Simulation summary

At the DFT-PBE level, ordered InTe₀.₅S₀.₅ (#166) shows a ρ of 6.024 g/cm^3, an average nearest-neighbor distance of 2.947 Å, a unit-cell parameter a of 4.245 Å, a unit cell dimension c of 20.63 Å and an average distance from the In site to its 6 nearest neighbors of 2.997 Å.
At the DFT-PBE level, bcc Co shows a ρ of 8.861 g/cm^3, an average nearest-neighbor distance of 2.430 Å, a unit-cell parameter a of 2.806 Å and an average distance from the Co site to its 8 nearest neighbors of 2.430 Å. Experiment gives it a = 2.827 Å (bcc). Experiment gives Co (hcp, P63/mmc) a density of 8.71 g/cm³ (298 K).
According to DFT-PBEsol, YIn₃Ga₂N₆ (#156) has a ρ of 7.688 g/cm^3, an average nearest-neighbor distance of 2.264 Å, a unit-cell parameter a of 3.235 Å, a unit cell dimension c of 15.65 Å and an average distance from the In site to its 6 nearest neighbors of 2.313 Å.
According to DFT-PBEsol, Mg₃MnO₄ (#221) (+1% biaxial strain in the (001) plane) has a ρ of 4.065 g/cm^3, an average nearest-neighbor distance of 2.114 Å, a shortest Mg–neighbor distance in the first coordination shell of 2.114 Å, a longest Mg–neighbour distance in the first coordination sphere of 2.152 Å and an εzz (z normal to the (001) plane) of -0.790 %.
According to DFT-PBE, ordered In₀.₂₅Al₀.₇₅N (#6) has a ρ of 4.405 g/cm^3, an average nearest-neighbor distance of 1.926 Å, a unit-cell parameter a of 5.233 Å, a lattice parameter b of 3.221 Å, a unit cell dimension c of 5.631 Å and a β (conventional cell) of 90.31 °.
According to DFT-PBE, Hf₅CN₄ (#166) has a ρ of 13.46 g/cm^3, an average nearest-neighbor distance of 2.268 Å, a unit-cell parameter a of 3.227 Å, a unit cell dimension c of 39.41 Å and an average distance from the Hf site to its 6 nearest neighbors of 2.280 Å.
According to rev-vdW-DF2, MgGe₂SnO₅ (#156) has a ρ of 4.544 g/cm^3, an average nearest-neighbor distance of 2.038 Å, a unit-cell parameter a of 3.220 Å, a unit cell dimension c of 14.99 Å and an average distance from the Mg site to its 3 nearest neighbors of 1.863 Å.
At the DFT (r2SCAN) level, CsNbS₃ (#221) shows a ρ of 4.468 g/cm^3, an average nearest-neighbor distance of 2.668 Å, a unit-cell parameter a of 4.928 Å and an average distance from the S site to its 2 nearest neighbors of 2.464 Å.
According to DFT-PBE, Ag₂SnPbI₆ (#83) has a ρ of 4.940 g/cm^3, an average nearest-neighbor distance of 3.188 Å, a unit-cell parameter a of 8.538 Å, a unit cell dimension c of 6.008 Å and an average distance from the Ag site to its 8 nearest neighbors of 3.906 Å.
According to DFT-PBEsol, ordered AlAs₀.₅P₀.₅ (#160) has a ρ of 3.064 g/cm^3, an average nearest-neighbor distance of 2.393 Å, a unit-cell parameter a of 3.942 Å, a unit cell dimension c of 19.32 Å and an average distance from the P site to its 4 nearest neighbors of 2.390 Å.
At the DFT-PBE level, NbI₄ (#124) shows a ρ of 3.735 g/cm^3, an average nearest-neighbor distance of 2.950 Å, a unit-cell parameter a of 9.006 Å, a unit cell dimension c of 6.585 Å and an average distance from the I site to its 5 nearest neighbors of 3.321 Å. In experiments on NbI4 (Cmc21), the density is 5.6 g/cm³.
According to DFT-PBE, cubic pyrochlore Pb₂Ta₂O₇ has a ρ of 9.322 g/cm^3, an average nearest-neighbor distance of 2.106 Å, a unit-cell parameter a of 10.82 Å and an average distance from the Ta site to its 6 nearest neighbors of 2.018 Å.
At the DFT-PBEsol level, Ga3Al2As5 (Imm2) shows a ρ of 4.643 g/cm^3, an average nearest-neighbor distance of 2.454 Å, a unit-cell parameter a of 4.016 Å, a lattice parameter b of 20.06 Å, a unit cell dimension c of 5.664 Å and an average distance from the As site to its 4 nearest neighbors of 2.456 Å.
At the DFT-PBE level, Ba₂MgCl₆ (#164) shows a ρ of 3.178 g/cm^3, an average nearest-neighbor distance of 2.867 Å, a unit-cell parameter a of 5.173 Å, a unit cell dimension c of 11.54 Å and a mean first-shell distance at the Cl site of 3.326 Å.
According to DFT-PBEsol, AsSbSTe2 (Pm) has a ρ of 5.844 g/cm^3, an average nearest-neighbor distance of 2.655 Å, a unit-cell parameter a of 6.962 Å, a lattice parameter b of 4.037 Å, a unit cell dimension c of 10.08 Å and a β (conventional cell) of 103.8 °.
According to DFT-PBEsol, Cd5Se2Te3 (R3m) has a ρ of 5.766 g/cm^3, an average nearest-neighbor distance of 2.706 Å, a unit-cell parameter a of 4.479 Å, a unit cell dimension c of 54.83 Å and an average distance from the Cd site to its 4 nearest neighbors of 2.745 Å.
At the DFT-PBEsol level, Mg₂HgIn₂Si (#6) shows a ρ of 6.415 g/cm^3, an average nearest-neighbor distance of 2.800 Å, a unit-cell parameter a of 7.382 Å, a lattice parameter b of 4.128 Å, a unit cell dimension c of 8.614 Å and a β (conventional cell) of 91.42 °.
At the DFT-PBEsol level, zinc-blende CdTe (-1% biaxial strain in the (001) plane) shows a ρ of 5.863 g/cm^3, an average nearest-neighbor distance of 2.806 Å, a shortest Cd–neighbor distance in the first coordination shell of 2.806 Å, a longest Cd–neighbour distance in the first coordination sphere of 2.806 Å and an εzz (z normal to the (001) plane) of 1.351 %. Experimentally, unstrained CdTe (F-43m) has a density of 5.86 g/cm³ (300 K).
According to DFT-PBEsol, Fe₃Pt₂Pd₃Cu₄ (#10) (remark: not the ground state) has a ρ of 11.99 g/cm^3, an average nearest-neighbor distance of 2.574 Å, a unit-cell parameter a of 5.341 Å, a lattice parameter b of 3.649 Å, a unit cell dimension c of 8.338 Å and a β (conventional cell) of 105.5 °.
At the DFT-PBE level, zinc-blende ZnTe shows a ρ of 5.436 g/cm^3, an average nearest-neighbor distance of 2.675 Å, a unit-cell parameter a of 6.178 Å and an average distance from the Zn site to its 4 nearest neighbors of 2.675 Å. Measurements on ZnTe (F-43m) find a density of 5.64 g/cm³ (300 K) and a = 6.104 Å (cubic, 300 K).
At the DFT-PBEsol level, Zn₂AsBr (#156) shows a ρ of 4.763 g/cm^3, an average nearest-neighbor distance of 2.433 Å, a unit-cell parameter a of 4.103 Å, a unit cell dimension c of 6.830 Å and a mean first-shell distance at the Zn site of 2.496 Å.
At the rVV10 level, PbAs₂S₂Te₂ (#166) shows a ρ of 5.946 g/cm^3, an average nearest-neighbor distance of 2.861 Å, a unit-cell parameter a of 4.067 Å, a unit cell dimension c of 39.57 Å and an average distance from the As site to its 6 nearest neighbors of 2.844 Å.
At the DFT-PBEsol level, CuAl₅ (#167) shows a ρ of 3.570 g/cm^3, an average nearest-neighbor distance of 2.780 Å, a unit-cell parameter a of 4.846 Å, a unit cell dimension c of 27.24 Å and an average distance from the Cu site to its 12 nearest neighbors of 2.789 Å.
According to DFT-PBE, LaBiAl₂O₆ (#44) has a ρ of 7.432 g/cm^3, an average nearest-neighbor distance of 2.016 Å, a unit-cell parameter a of 5.394 Å, a lattice parameter b of 7.594 Å, a unit cell dimension c of 5.431 Å and an average distance from the Bi site to its 5 nearest neighbors of 2.449 Å.
At the DFT-PBEsol level, Ag₃Cu₂NiSb₂ (#38) shows a ρ of 9.569 g/cm^3, an average nearest-neighbor distance of 2.695 Å, a unit-cell parameter a of 4.407 Å, a lattice parameter b of 5.679 Å, a unit cell dimension c of 10.44 Å and an average distance from the Sb site to its 12 nearest neighbors of 2.890 Å.
At the DFT-PBEsol level, Sr2NbTiO6 (I4/m) shows a ρ of 5.545 g/cm^3, an average nearest-neighbor distance of 2.108 Å, a unit-cell parameter a of 5.574 Å, a unit cell dimension c of 7.942 Å and an average distance from the Nb site to its 6 nearest neighbors of 1.997 Å.
According to DFT (r2SCAN), Zr₃NbN₄ (#139) has a ρ of 7.476 g/cm^3, an average nearest-neighbor distance of 2.265 Å, a unit-cell parameter a of 4.533 Å and a unit cell dimension c of 18.27 Å.
According to DFT-PBEsol, PbAl₂TiO₆ (#121) has a ρ of 6.666 g/cm^3, an average nearest-neighbor distance of 1.973 Å, a unit-cell parameter a of 5.227 Å, a unit cell dimension c of 7.385 Å and an average distance from the Ti site to its 4 nearest neighbors of 1.990 Å.
At the DFT-PBEsol level, Sc2AlBiO6 (R3) shows a ρ of 5.916 g/cm^3, an average nearest-neighbor distance of 2.005 Å, a unit-cell parameter a of 5.347 Å, a unit cell dimension c of 14.35 Å and an average distance from the Al site to its 6 nearest neighbors of 1.959 Å.
According to DFT (r2SCAN), Pb₃Si₇ (#119) has a ρ of 5.306 g/cm^3, an average nearest-neighbor distance of 2.523 Å, a unit-cell parameter a of 3.780 Å, a unit cell dimension c of 35.85 Å and an average distance from the Pb site to its 4 nearest neighbors of 3.185 Å.
At the DFT-PBEsol level, Al3InP4 (P-43m) (-1% uniaxial strain along [001]) shows a ρ of 3.082 g/cm^3, an average nearest-neighbor distance of 2.394 Å, a shortest Al–neighbor distance in the first coordination shell of 2.377 Å, a longest Al–neighbour distance in the first coordination sphere of 2.377 Å and a mean transverse normal strain of 0.351 %.
At the DFT-PBEsol level, LuIn₂Al (#123) shows a ρ of 8.361 g/cm^3, an average nearest-neighbor distance of 3.107 Å, a unit-cell parameter a of 4.394 Å, a unit cell dimension c of 4.439 Å and an average distance from the Al site to its 12 nearest neighbors of 3.118 Å.